DFT results

Q: What does rev-vdW-DF2 give for the reaction MoF3* → MoF2* + F* on Si-terminated hexagonal MoSi2(10-11) (remark: this method missed its lab check; the surface itself rearranges; a bond is so stretched that an adsorbate may be little more than its pieces; the saddle has no imaginary mode on a rigid slab; the barrier may be too low, as DFT didn't follow the whole path; the barrier may be far too high, as the path may not begin at the reactant's lowest pose; the path may not begin at the reactant's pose)?
A: The activation barrier from the adsorbed reactant is 0.78 eV.

Q: What does r²SCAN+rVV10 give for initially bare α-Al2O3(0001), after adsorbing 2.9 HF per nm² (1.37 nm² cell)?
A: The mean Bader charge before the modification (surface O bonded to 1 H of the added atoms) is -1.71 e, the mean Bader charge after the modification (surface O bonded to 1 H of the added atoms) is -1.52 e, the mean length of the intact back bonds to Al before the modification (surface O bonded to 1 H of the added atoms) is 1.791 Å and the mean length of the intact back bonds to Al after the modification (surface O bonded to 1 H of the added atoms) is 1.945 Å.